Computed values

transition-state theory on r2SCAN+rVV10 (no better than guessing on published processes) run on clean W(110) compared with amorphous SiO2 with an OH density of 4.1 nm⁻², initial uptake of tetrakis(dimethylamido)zirconium after the inhibitor acetylacetone (enol) (100 Pa; a layer with a one-molecule gap in each cell wherever it stays), partial pressure of the precursor: 10 Pa (remark: this method missed its lab check on sticking probabilities; first steps on ideal surfaces, not a film's selectivity; one patch of a glass that a learned potential made; the slab has a lower form; this approach missed its lab check on selectivity; uptake on SiO2 may be too high; uptake on W(110) is rough) finished: log10 of the ratio of the uptake rate on W(110) to that on SiO2 at 150 °C = -2.5, log10 of the ratio of the uptake rate on W(110) to that on SiO2 at 250 °C = -4.1, log10 of the ratio of the uptake rate on W(110) to that on SiO2 at 350 °C = -5.2
LDA run on wurtzite AlN alloyed with B at 2.08% of the cation sites, fully relaxed, single Al47BN48 SQS finished: open-circuit LA velocity along c, vL^D = 11.02 km s⁻¹